Computed values

three-coordinated Si dangling-bond site (all three neighbours O) near the interface of SiO₂ on a Si(001) substrate, interface model 3, 3.6 Å into the amorphous SiO2 from interface 2, total charge 0, reaction: Si• + H2S → Si-SH + H by LC-ωPBE (remark: one path at one site in one model; not checked against measurements) → E_IS − E(DB⁰) − E(H₂S, gas) 0.14 eV, E_TS relative to neutral DB + H₂S(g) 0.40 eV, ΔE_FS vs. DB⁰ + H₂S(g) 0.15 eV